Formula  Symmetry  Functional  Remark  Result
KLi2Hg3  P6/mmm, No. 191  DFT (r2SCAN)  -  density 7.28 g/cc; atomisation energy per atom 1.16 eV per atom; D(EF) 0.444 per eV per atom
CdGa2Te2Cl4  P2/m, No. 10  r2SCAN+rVV10  -  magnetic moment per atom 0.00 μ_B/atom
RbLiNiF6  F-43m, No. 216  r2SCAN+U  -  density 3.57 g/cc; energy above the convex hull of competing phases 85 meV atom⁻¹
MgPd2Ag  Fm-3m  DFT (r2SCAN)  -  r2SCAN electron-phonon resistivity at room temperature in the lowest-resistivity direction 3.55 μΩ cm; resistivity anisotropy ρ_max/ρ_min (r2SCAN) 1; r2SCAN electron-phonon resistivity at 77 K in the Ziman approximation 0.68 μΩ cm; r2SCAN phonon-limited TCR at room temperature 0.35 % per K; Drude mean free time of electrons at room temperature from the r2SCAN functional 39.4 fs; r2SCAN plasma frequency 5.91 eV
CaSnP2  P3m1  DFT (r2SCAN)  -  density 3.51 g/cc; energy above the convex hull of competing phases 260 meV atom⁻¹; atomisation energy per atom 3.50 eV per atom; D(EF) 0.04 per eV per atom
WMoBC  Cmcm, No. 63  DFT (r2SCAN)  -  density 12.13 g/cc; energy above the convex hull of competing phases 149 meV atom⁻¹; atomisation energy per atom 7.05 eV per atom; D(EF) 0.34 per eV per atom
TiNbP4  Cm  DFT (r2SCAN)  -  magnetic moment per atom 0.00 μ_B/atom
ordered MnSe0.75S0.25  P-43m, No. 215  r2SCAN+rVV10, averaged at 300 K  -  average effective mass of holes 4.95 m₀
CsInH4  I-42m  G0W0 from r2SCAN (with r2SCAN's spin-orbit coupling added)  -  calculated lowest direct energy gap at the G0W0 level including spin–orbit interaction 7.56 eV; calculated Eg,dir − Eg (G0W0+SOC) 0.14 eV
PrBiO3  Pnma  DFT (r2SCAN)  -  volume 16.3 A^3/atom
CaSnI4  P21/m  r2SCAN+rVV10  -  magnetic moment per atom 0.00 μ_B/atom
Li3CrO3F  Pmmm, No. 47  r2SCAN+U  the magnetic order is undecided  magnetic moment per atom 0.25 μ_B/atom
In2O  P-3m1, No. 164  hybrid DFT (HSE06)  -  volume 20.6 A^3/atom
P-Cu2MoS4  -  r2SCAN+rVV10  -  magnetic moment per atom 0.00 μ_B/atom
NaZnP  P4/nmm, No. 129  hybrid DFT (HSE06)  -  ε(0) 16.0
KLiSe  P4/nmm, No. 129  r2SCAN with independent particles and HSE06's gap, at 589 nm  -  birefringence at 589 nm (if below the direct band gap) 0.018; n at 589 nm (for ħω < direct Eg) 2.05